cubic zinc sulfide, Be in an interstitial position, lowest-energy structure on the migration pathway by HSE06 (remark: not checked against measurements) => Ω_rel for q = +2 with EF at the valence-band maximum 18.5 Å³, relaxation volume for q = +2, EF at the CBM 38.8 Å³
wurtzite AlN in P63mc, Zr on Al's site next to interstitial N, in its lowest form at each charge by DD-r2SCAN (remark: not checked against measurements) => relaxation volume in charge state 0 17.4 Å³, strain derivative of the formation energy in charge state 0 under tensile biaxial strain in the (001) plane -548 meV/%, strain derivative of the defect formation energy for uniaxial stress along [100] (tensile strain positive), charge state 0, minimum over defect orientations -202 meV/%, maximum ∂E_form/∂ε over orientations, uniaxial tension along [100] with lateral relaxation, charge state 0 -192 meV/%
hexagonal Pd2Si (palladium silicide) in P-62m, C interstitial migration, C surrounded by 2 Si and 3 Pd at the rate-determining saddle point for three-dimensional diffusion by r²SCAN (remark: rough, from a coarse k-mesh) => relaxation volume ΔV_rel 10.7 Å³
alpha-quartz silica, complex of Ga on the Si site and Li in an interstitial position, charge-state-specific ground-state geometry by HSEsol (remark: not checked against measurements) => relaxation volume in charge state 0 16.0 Å³, strain derivative of the formation energy in charge state 0 under tensile biaxial strain in the (001) plane -76 meV/%, strain derivative of the defect formation energy for uniaxial stress along [100] (tensile strain positive), charge state 0, minimum over defect orientations -46 meV/%, maximum ∂E_form/∂ε over orientations, uniaxial tension along [100] with lateral relaxation, charge state 0 -10 meV/%
monoclinic hafnium oxide in P2_1/c, complex of S on the O site and Sc on the Hf site, charge-state-specific ground-state geometry by HSE06 (remark: not checked against measurements) => Ω_rel for q = +3 with EF at the valence-band maximum 6.4 Å³, relaxation volume for q = +3, EF at the CBM 6.6 Å³, rate of change of the formation energy with equibiaxial tensile strain in (001), charge +3, Fermi level at the top of the valence band -210 meV/%, formation energy change per unit tensile strain under [100] uniaxial stress, q = +3, EF at the valence band maximum 14 meV/%
m-zirconia, complex of N on the O site and Y on the Zr site, charge-state-specific ground-state geometry by HSE06 (remark: not checked against measurements) => Ω_rel for q = +4 with EF at the valence-band maximum 17.7 Å³, relaxation volume for q = +4, EF at the CBM 15.4 Å³, rate of change of the formation energy with equibiaxial tensile strain in (001), charge +4, Fermi level at the top of the valence band -114 meV/%, formation energy change per unit tensile strain under [100] uniaxial stress, q = +4, EF at the valence band maximum -37 meV/%
α-tantalum, Hf on a lattice site by r²SCAN (remark: the same calculation in PBEsol missed its lab check) => relaxation volume ΔV_rel 3.4 Å³, dE_f/dε for biaxial strain in the (110) plane, tension positive -42 meV/%, formation energy change per unit tensile strain under [100] uniaxial stress -11 meV/%
Si2N2O in Cmc21, interstitial Ca, in the lowest form on its migration path by r²SCAN (remark: not checked against measurements) => Ω_rel for q = +2 with EF at the valence-band maximum 0.6 Å³, relaxation volume for q = +2, EF at the CBM 21.9 Å³
cubic zinc telluride, complex of P on the Te site and H in an interstitial position, charge-state-specific ground-state geometry by r²SCAN (remark: the pair may not be bound; not checked against measurements) => Ω_rel for q = -2 with EF at the valence-band maximum -13.6 Å³, relaxation volume for q = -2, EF at the CBM -46.0 Å³, (dE_f/dε_∥)_min over orientations, (001) biaxial strain, tension positive, q = -2, EF = E_VBM 22 meV/%, biaxial strain coefficient of the defect formation energy ((001) plane, tensile positive), highest value over all orientations, charge state -2, Fermi energy at the valence-band edge 52 meV/%, rate of change of the formation energy with uniaxial-stress tensile strain along [110], q = -2, Fermi energy at the valence band edge, lowest value over orientations 7 meV/%, max ∂E_form/∂ε for [110] uniaxial stress, tension positive, maximum taken over orientations, charge state q = -2, εF = VBM 32 meV/%
CuAu-I ordered InGaAs2 in P-4m2, Si on Ga's site next to Zn on Ga's site, an ordered alloy, in its lowest form at each charge by DD-r2SCAN (remark: not checked against measurements) => relaxation volume in charge state 0 -4.5 Å³, strain derivative of the formation energy in charge state 0 under tensile biaxial strain in the (001) plane 16 meV/%, min. dE_f/dε over orientations (uniaxial stress ∥ [100], tetragonal cell, tensile ε > 0, q = 0) 7 meV/%, strain coefficient of the formation energy (tension positive) for uniaxial loading along [100] of the tetragonal cell with free lateral relaxation, most positive over orientations, charge 0 8 meV/%
wurtzite GaN in P63mc, Li on Ga's site next to S on N's site, in its lowest form at each charge by r²SCAN (remark: not checked against measurements) => relaxation volume in charge state 0 11.1 Å³, strain derivative of the formation energy in charge state 0 under tensile biaxial strain in the (001) plane -223 meV/%, strain derivative of the defect formation energy for uniaxial stress along [100] (tensile strain positive), charge state 0, minimum over defect orientations -101 meV/%, maximum ∂E_form/∂ε over orientations, uniaxial tension along [100] with lateral relaxation, charge state 0 -63 meV/%
tetragonal IrO2 (iridium oxide) in P4_2/mnm, Cl in an interstitial position, competing low-energy geometry, Cl_O plus the kicked-out O in an off-lattice position, Cl coordination: 3 Ir + 4 O, d(Cl–nearest ideal O site) = 0.26 Å by r²SCAN (remark: rough, from a coarse k-mesh) => relaxation volume ΔV_rel 17.6 Å³